Cs2AgF4 [Cmce] by r2SCAN0 -> spin moment at the Ag site 0.64 Bohr magnetons